r2SCAN+rVV10 with HSE06 band edges gives a vacant mercury site (Va(Hg)) in MgHg₂S₃ (space group No. 44) (at the defect's most favorable μ limit) (remark: further charges may be stable) a formation energy with Fermi level at valence band top (charge +4) of 0.56 eV, a formation energy with Fermi level at valence band top (charge +3) of 0.90 eV, a formation energy with Fermi level at valence band top (charge +2) of 0.95 eV, a formation energy with Fermi level at valence band top (charge +1) of 1.67 eV, a formation energy with Fermi level at valence band top (charge 0) of 2.02 eV and a formation energy with Fermi level at valence band top (charge -2) of 3.54 eV.
hybrid DFT (HSE06) gives La on Hf's site next to Si on Hf's site in HfO2 (space group Pca21) a binding energy (positive if they attract) (Fermi level at mid-gap) of 0.71 eV and a binding energy (positive if they attract) (between neutral defects) of 1.05 eV.
DFT (r2SCAN) predicts that a Heusler Co₂MnGe(1 1 1) slab (outermost layer a half-occupied layer of Co, subsurface Ge) has a work function of 4.22 eV.
DFT (r2SCAN) gives a self-trapped hole (STH) in La₃BeAlS₇ (space group No. 173) a trapping energy of 0.01 eV, a level above valence band of 0.76 eV and a distortion energy of 0.75 eV.
DFT (r2SCAN) gives an antiperovskite Y₃SnC(1 1 0) slab (outermost layer a half-occupied layer of Y, subsurface YSnC) an outer atoms move out from slab middle (Y) of -0.31 Å.
r2SCAN+U+rVV10 gives CrSn₂F₆ (space group No. 2) a layer electron affinity of 2.09 eV, a layer thickness between outermost nuclei of 3.46 Å, a layer spacing in the crystal of 5.63 Å and a shortest contact between layers of 2.69 Å.
DFT (r2SCAN) predicts that a CaCO₃(0 0 1) slab (space group No. 2) (outermost layer O, subsurface CaC) has a calculated gap at face of 5.26 eV.
hybrid DFT (HSE06) predicts that an aluminum-for-hafnium substitution (Al(Hf)) in HfZrO₄ (space group No. 7) (modeled as an ordered alloy) (remark: the host may rearrange around Al_Hf(+1); shallow levels aren't counted) has a highest stable charge of 1 e.